Task: estimate the r2SCAN+rVV10 result for GaMe3 adsorbed on bare zinc-blende ZnS(110) (coverage 0.82 per nm², intact).
Answer: shortest adsorbate–surface Ga–S distance 2.61 Å and largest change in d(Ga–C) from the free to the adsorbed molecule 0.036 Å